At the r²SCAN level, ScPt2Sn2 in P-3m1 shows a net moment of 0.00 μB per atom.
According to GGA-PBE, tetragonal aluminum hafnium tantalum oxide (AlHfTaO6) in P42nm has a net moment of 0.00 μB per atom.